pair of neutral Cu and Lu atoms in vacuum, lowest electronic state found, the interaction energy over the bare nuclei's repulsion | scalar-relativistic r2SCAN (remark: not checked against measurements) | V(r)/[Z₁Z₂e²/(4πε₀r)] at a separation of 0.35 Å: 0.0869 | V(r)/[Z₁Z₂e²/(4πε₀r)] at a separation of 0.4 Å: 0.0667 | V(r)/[Z₁Z₂e²/(4πε₀r)] at a separation of 0.45 Å: 0.0521 | V(r)/[Z₁Z₂e²/(4πε₀r)] at a separation of 0.5 Å: 0.0413 | V(r)/[Z₁Z₂e²/(4πε₀r)] at a separation of 0.6 Å: 0.0265 | V(r)/[Z₁Z₂e²/(4πε₀r)] at a separation of 0.7 Å: 0.0168
pair of neutral Fe and Co atoms in vacuum, lowest electronic state found, the interaction energy over the bare nuclei's repulsion | scalar-relativistic r2SCAN (remark: not checked against measurements) | V(r)/[Z₁Z₂e²/(4πε₀r)] at a separation of 0.25 Å: 0.188 | V(r)/[Z₁Z₂e²/(4πε₀r)] at a separation of 0.3 Å: 0.145 | V(r)/[Z₁Z₂e²/(4πε₀r)] at a separation of 0.35 Å: 0.115 | V(r)/[Z₁Z₂e²/(4πε₀r)] at a separation of 0.4 Å: 0.0933 | V(r)/[Z₁Z₂e²/(4πε₀r)] at a separation of 0.45 Å: 0.0725 | V(r)/[Z₁Z₂e²/(4πε₀r)] at a separation of 0.5 Å: 0.0559
pair of neutral Cu and Ge atoms in vacuum, lowest electronic state found, the interaction energy over the bare nuclei's repulsion | scalar-relativistic r2SCAN (remark: not checked against measurements) | V(r)/[Z₁Z₂e²/(4πε₀r)] at a separation of 1.2 Å: 0.00309 | V(r)/[Z₁Z₂e²/(4πε₀r)] at a separation of 1.3 Å: 0.00201 | V(r)/[Z₁Z₂e²/(4πε₀r)] at a separation of 1.4 Å: 0.00126 | V(r)/[Z₁Z₂e²/(4πε₀r)] at a separation of 1.5 Å: 0.000739 | V(r)/[Z₁Z₂e²/(4πε₀r)] at a separation of 1.6 Å: 0.000357 | V(r)/[Z₁Z₂e²/(4πε₀r)] at a separation of 1.8 Å: -0.000103
pair of neutral Co and Pd atoms in vacuum, lowest electronic state found, the interaction energy over the bare nuclei's repulsion | scalar-relativistic r2SCAN (remark: not checked against measurements; r2SCAN's free Co atom has a configuration that isn't the lowest in CCSD(T)) | V(r)/[Z₁Z₂e²/(4πε₀r)] at a separation of 1.5 Å: 0.000761 | V(r)/[Z₁Z₂e²/(4πε₀r)] at a separation of 1.6 Å: 0.000409 | V(r)/[Z₁Z₂e²/(4πε₀r)] at a separation of 1.8 Å: -2.31e-05 | V(r)/[Z₁Z₂e²/(4πε₀r)] at a separation of 2 Å: -0.000225
an isolated pair of neutral Ge and Pt atoms, lowest electronic state found, the interaction energy over the bare nuclei's repulsion | scalar-relativistic r2SCAN (remark: not checked against measurements; lacks spin-orbit coupling, which matters here) | V(r)/[Z₁Z₂e²/(4πε₀r)] at a separation of 1 Å: 0.00539 | V(r)/[Z₁Z₂e²/(4πε₀r)] at a separation of 1.1 Å: 0.00369 | V(r)/[Z₁Z₂e²/(4πε₀r)] at a separation of 1.2 Å: 0.00246 | V(r)/[Z₁Z₂e²/(4πε₀r)] at a separation of 1.3 Å: 0.00159 | V(r)/[Z₁Z₂e²/(4πε₀r)] at a separation of 1.4 Å: 0.000975 | V(r)/[Z₁Z₂e²/(4πε₀r)] at a separation of 1.5 Å: 0.000544
pair of neutral Ga and In atoms in vacuum, lowest electronic state found, the interaction energy over the bare nuclei's repulsion | scalar-relativistic r2SCAN (remark: not checked against measurements) | V(r)/[Z₁Z₂e²/(4πε₀r)] at a separation of 2.2 Å: -7.52e-05 | V(r)/[Z₁Z₂e²/(4πε₀r)] at a separation of 2.4 Å: -0.000140
pair of neutral B and Tl atoms in vacuum, lowest electronic state found, the interaction energy over the bare nuclei's repulsion | scalar-relativistic r2SCAN (remark: not checked against measurements; lacks spin-orbit coupling, which matters here) | V(r)/[Z₁Z₂e²/(4πε₀r)] at a separation of 1.4 Å: 0.00199 | V(r)/[Z₁Z₂e²/(4πε₀r)] at a separation of 1.5 Å: 0.00119 | V(r)/[Z₁Z₂e²/(4πε₀r)] at a separation of 1.6 Å: 0.000602 | V(r)/[Z₁Z₂e²/(4πε₀r)] at a separation of 1.8 Å: -0.000146 | V(r)/[Z₁Z₂e²/(4πε₀r)] at a separation of 2 Å: -0.000517
pair of neutral O and I atoms in vacuum, lowest electronic state found, the interaction energy over the bare nuclei's repulsion | scalar-relativistic r2SCAN (remark: not checked against measurements) | V(r)/[Z₁Z₂e²/(4πε₀r)] at a separation of 1.8 Å: -0.000790
pair of neutral C and Ba atoms in vacuum, lowest electronic state found, the interaction energy over the bare nuclei's repulsion | scalar-relativistic r2SCAN (remark: not checked against measurements) | V(r)/[Z₁Z₂e²/(4πε₀r)] at a separation of 1 Å: 0.0128 | V(r)/[Z₁Z₂e²/(4πε₀r)] at a separation of 1.1 Å: 0.00860 | V(r)/[Z₁Z₂e²/(4πε₀r)] at a separation of 1.2 Å: 0.00556 | V(r)/[Z₁Z₂e²/(4πε₀r)] at a separation of 1.3 Å: 0.00343 | V(r)/[Z₁Z₂e²/(4πε₀r)] at a separation of 1.4 Å: 0.00195 | V(r)/[Z₁Z₂e²/(4πε₀r)] at a separation of 1.5 Å: 0.000911
pair of neutral Mg and Hf atoms in vacuum, lowest electronic state found, the interaction energy over the bare nuclei's repulsion | scalar-relativistic r2SCAN (remark: not checked against measurements; lacks spin-orbit coupling, which matters here) | V(r)/[Z₁Z₂e²/(4πε₀r)] at a separation of 2.6 Å: -2.57e-05 | V(r)/[Z₁Z₂e²/(4πε₀r)] at a separation of 2.8 Å: -8.22e-05
pair of neutral B and Zr atoms in vacuum, lowest electronic state found, the interaction energy over the bare nuclei's repulsion | scalar-relativistic r2SCAN (remark: not checked against measurements) | V(r)/[Z₁Z₂e²/(4πε₀r)] at a separation of 0.125 Å: 0.406 | V(r)/[Z₁Z₂e²/(4πε₀r)] at a separation of 0.15 Å: 0.352 | V(r)/[Z₁Z₂e²/(4πε₀r)] at a separation of 0.2 Å: 0.273 | V(r)/[Z₁Z₂e²/(4πε₀r)] at a separation of 0.25 Å: 0.221 | V(r)/[Z₁Z₂e²/(4πε₀r)] at a separation of 0.3 Å: 0.181 | V(r)/[Z₁Z₂e²/(4πε₀r)] at a separation of 0.35 Å: 0.146
pair of neutral K and Nb atoms in vacuum, lowest electronic state found, the interaction energy over the bare nuclei's repulsion | scalar-relativistic r2SCAN (remark: not checked against measurements) | V(r)/[Z₁Z₂e²/(4πε₀r)] at a separation of 0.6 Å: 0.0437 | V(r)/[Z₁Z₂e²/(4πε₀r)] at a separation of 0.7 Å: 0.0314 | V(r)/[Z₁Z₂e²/(4πε₀r)] at a separation of 0.8 Å: 0.0226 | V(r)/[Z₁Z₂e²/(4πε₀r)] at a separation of 0.9 Å: 0.0159 | V(r)/[Z₁Z₂e²/(4πε₀r)] at a separation of 1 Å: 0.0115 | V(r)/[Z₁Z₂e²/(4πε₀r)] at a separation of 1.1 Å: 0.00838
an isolated pair of neutral Ru and Sn atoms, lowest electronic state found, the interaction energy over the bare nuclei's repulsion | scalar-relativistic r2SCAN (remark: not checked against measurements) | V(r)/[Z₁Z₂e²/(4πε₀r)] at a separation of 0.8 Å: 0.0153 | V(r)/[Z₁Z₂e²/(4πε₀r)] at a separation of 0.9 Å: 0.0107 | V(r)/[Z₁Z₂e²/(4πε₀r)] at a separation of 1 Å: 0.00769 | V(r)/[Z₁Z₂e²/(4πε₀r)] at a separation of 1.1 Å: 0.00553 | V(r)/[Z₁Z₂e²/(4πε₀r)] at a separation of 1.2 Å: 0.00395 | V(r)/[Z₁Z₂e²/(4πε₀r)] at a separation of 1.3 Å: 0.00277
pair of neutral N and Ge atoms in vacuum, lowest electronic state found, the interaction energy over the bare nuclei's repulsion | scalar-relativistic r2SCAN (remark: not checked against measurements) | V(r)/[Z₁Z₂e²/(4πε₀r)] at a separation of 1.5 Å: -0.00142
pair of neutral Ne and Cs atoms in vacuum, lowest electronic state found, the interaction energy over the bare nuclei's repulsion | scalar-relativistic r2SCAN (remark: not checked against measurements) | V(r)/[Z₁Z₂e²/(4πε₀r)] at a separation of 3.25 Å: 1.36e-05
pair of neutral P and Cs atoms in vacuum, lowest electronic state found, the interaction energy over the bare nuclei's repulsion | scalar-relativistic r2SCAN (remark: not checked against measurements) | V(r)/[Z₁Z₂e²/(4πε₀r)] at a separation of 1.2 Å: 0.00780 | V(r)/[Z₁Z₂e²/(4πε₀r)] at a separation of 1.3 Å: 0.00575 | V(r)/[Z₁Z₂e²/(4πε₀r)] at a separation of 1.4 Å: 0.00415 | V(r)/[Z₁Z₂e²/(4πε₀r)] at a separation of 1.5 Å: 0.00294 | V(r)/[Z₁Z₂e²/(4πε₀r)] at a separation of 1.6 Å: 0.00205 | V(r)/[Z₁Z₂e²/(4πε₀r)] at a separation of 1.8 Å: 0.000946
pair of neutral Ag and Ta atoms in vacuum, lowest electronic state found, the interaction energy over the bare nuclei's repulsion | scalar-relativistic r2SCAN (remark: not checked against measurements) | V(r)/[Z₁Z₂e²/(4πε₀r)] at a separation of 0.9 Å: 0.00725 | V(r)/[Z₁Z₂e²/(4πε₀r)] at a separation of 1 Å: 0.00491
pair of neutral O and Cs atoms in vacuum, lowest electronic state found, the interaction energy over the bare nuclei's repulsion | scalar-relativistic r2SCAN (remark: not checked against measurements) | V(r)/[Z₁Z₂e²/(4πε₀r)] at a separation of 0.2 Å: 0.252 | V(r)/[Z₁Z₂e²/(4πε₀r)] at a separation of 0.25 Å: 0.194 | V(r)/[Z₁Z₂e²/(4πε₀r)] at a separation of 0.3 Å: 0.154 | V(r)/[Z₁Z₂e²/(4πε₀r)] at a separation of 0.35 Å: 0.125 | V(r)/[Z₁Z₂e²/(4πε₀r)] at a separation of 0.4 Å: 0.103 | V(r)/[Z₁Z₂e²/(4πε₀r)] at a separation of 0.45 Å: 0.0838
pair of neutral Ge and Mo atoms in vacuum, lowest electronic state found, the interaction energy over the bare nuclei's repulsion | scalar-relativistic r2SCAN (remark: not checked against measurements) | V(r)/[Z₁Z₂e²/(4πε₀r)] at a separation of 0.7 Å: 0.0224 | V(r)/[Z₁Z₂e²/(4πε₀r)] at a separation of 0.8 Å: 0.0154 | V(r)/[Z₁Z₂e²/(4πε₀r)] at a separation of 0.9 Å: 0.0109 | V(r)/[Z₁Z₂e²/(4πε₀r)] at a separation of 1 Å: 0.00779 | V(r)/[Z₁Z₂e²/(4πε₀r)] at a separation of 1.1 Å: 0.00555 | V(r)/[Z₁Z₂e²/(4πε₀r)] at a separation of 1.2 Å: 0.00392
pair of neutral As and Pt atoms in vacuum, lowest electronic state found, the interaction energy over the bare nuclei's repulsion | scalar-relativistic r2SCAN (remark: not checked against measurements; lacks spin-orbit coupling, which matters here) | V(r)/[Z₁Z₂e²/(4πε₀r)] at a separation of 1.8 Å: -4.39e-05 | V(r)/[Z₁Z₂e²/(4πε₀r)] at a separation of 2 Å: -0.000185
pair of neutral Ge and Tc atoms in vacuum, lowest electronic state found, the interaction energy over the bare nuclei's repulsion | scalar-relativistic r2SCAN (remark: not checked against measurements) | V(r)/[Z₁Z₂e²/(4πε₀r)] at a separation of 0.7 Å: 0.0221 | V(r)/[Z₁Z₂e²/(4πε₀r)] at a separation of 0.8 Å: 0.0152 | V(r)/[Z₁Z₂e²/(4πε₀r)] at a separation of 0.9 Å: 0.0107
pair of neutral Rh and W atoms in vacuum, lowest electronic state found, the interaction energy over the bare nuclei's repulsion | scalar-relativistic r2SCAN (remark: not checked against measurements; lacks spin-orbit coupling, which matters here) | V(r)/[Z₁Z₂e²/(4πε₀r)] at a separation of 1.8 Å: -4.83e-05 | V(r)/[Z₁Z₂e²/(4πε₀r)] at a separation of 2 Å: -0.000132
an isolated pair of neutral Cd and I atoms, lowest electronic state found, the interaction energy over the bare nuclei's repulsion | scalar-relativistic r2SCAN (remark: not checked against measurements) | V(r)/[Z₁Z₂e²/(4πε₀r)] at a separation of 0.35 Å: 0.0894 | V(r)/[Z₁Z₂e²/(4πε₀r)] at a separation of 0.4 Å: 0.0712 | V(r)/[Z₁Z₂e²/(4πε₀r)] at a separation of 0.45 Å: 0.0581 | V(r)/[Z₁Z₂e²/(4πε₀r)] at a separation of 0.5 Å: 0.0480 | V(r)/[Z₁Z₂e²/(4πε₀r)] at a separation of 0.6 Å: 0.0327 | V(r)/[Z₁Z₂e²/(4πε₀r)] at a separation of 0.7 Å: 0.0222
an isolated pair of neutral H and Pt atoms, lowest electronic state found, the interaction energy over the bare nuclei's repulsion | scalar-relativistic r2SCAN (remark: not checked against measurements; lacks spin-orbit coupling, which matters here) | V(r)/[Z₁Z₂e²/(4πε₀r)] at a separation of 1 Å: 0.00365 | V(r)/[Z₁Z₂e²/(4πε₀r)] at a separation of 1.1 Å: 0.000400 | V(r)/[Z₁Z₂e²/(4πε₀r)] at a separation of 1.2 Å: -0.00185 | V(r)/[Z₁Z₂e²/(4πε₀r)] at a separation of 1.3 Å: -0.00337